Computed values

We ran r2SCAN+D3(BJ) on rock-salt BiSe (remark: doubtful: it includes the strain energy of another functional's geometry) and found that its energy difference ΔE with respect to the P-3m1 phase is 202.7 meV per atom.

We ran PW91 on La2O3 (lanthanum oxide) (P6/mmm, No. 191) (started as P-62m) (remark: doubtful: it includes the strain energy of another functional's geometry) and found that its energy difference ΔE with respect to the P-3m1 phase is 226.9 meV per atom.